WSSe, sheet, two layers, turned 180°, S over W | DFT (LDA) (remark: doubtful) | EA: 3.6 eV
Ge₂SbBiSe₅, ultrathin sheet, two layers, turned 180°, Se over a deeper Se | r2SCAN+rVV10 (remark: doubtful) | EA: 4.6 eV